crystal, symmetry, case, functional, magnetic moment [μ_B/atom]
hexagonal intermetallic PuGa₂, P6/mmm, -, DFT (r2SCAN), 1.88
monoclinic intermetallic TiNi₂Pt₂, P2/m, "superlattice, 1/1 stacking", hybrid DFT (HSE06), 0.50
LaPrS2Cl2, P4mm, 1 + 1 superlattice, DFT-PBEsol, 0.33
TiMoCN, P-3m1, -, r2SCAN-L, 0.23
ReWTe4, P-6m2, 1 + 1 superlattice, LDA (VWN), 0.00
tetragonal intermetallic NiPtAuZn, P4/mmm, "superlattice, 2/2 stacking", WC, 0.08
tetragonal intermetallic MnCo₃Al₂Ga₂, P4mm, "superlattice, 2/2 stacking", BEEF-vdW, 0.30
orthorhombic intermetallic FeReAu₂Ga₄, Pmm2, "superlattice, 1/1 stacking", DFT (r2SCAN), 0.33